Calculated properties

Q: What does HSE06 hybrid DFT give for a vacancy of As next to interstitial H in zinc-blende GaAs (F-43m) (charge +1, spin 1/2, about Cs symmetry) (remark: this charge is never the stable one)?
A: The integrated spin density summed over all As sites is 0.28 electrons, the integrated spin density summed over all Ga sites is 0.62 electrons and the integrated spin density summed over all H sites is 0.10 electrons.

Q: What does DD-PBE0 on HSE06 geometries give for a complex of a substitutional As impurity at the Si site and an O-site vacancy in α-quartz O2Si (defect charge 0, electron spin 1/2, point symmetry ~C1)?
A: The integrated spin density summed over all As sites is 0.17 electrons, the integrated spin density summed over all O sites is 0.28 electrons and the integrated spin density summed over all Si sites is 0.55 electrons.